DFT results

monoclinic Co₅InRhNi (space group Pm, No. 6)
functional: HSE06
remark: doubtful: it includes the strain energy of another functional's geometry
mixing enthalpy with respect to R3m Co₅In₂Ni and R3m Co₅Rh₂Ni: -128.6 meV per atom